{"formula": "TiBa2S3Se", "sg": "Immm", "case": "(010) slab, slab thickness = 12.2 Å", "xc": "SG4", "electron affinity χ [eV]": 4.13}
{"formula": "Ag15Pt", "sg": "P-6m2", "case": "neutral interstitial C atom, 32-atom supercell", "xc": "PBEsol", "remark": "doubtful: the cell, or its vacuum, may be too small for this result", "maximum atomic displacement in the host lattice [Å]": 0.800}
{"formula": "Ru3TiSc2Si3", "sg": "Amm2", "case": "(010) slab, slab thickness = 17.4 Å", "xc": "rev-vdW-DF2", "WF [eV]": 4.04}
{"formula": "ZrMn6AlSn5", "sg": "P-6m2", "xc": "PBEsol", "density of states within about 0.4 eV of the Fermi energy [states/eV per atom]": 0.627, "DOS spin polarization near EF [%]": 7.85, "maximum site-projected spin moment [Bohr magnetons]": 2.174}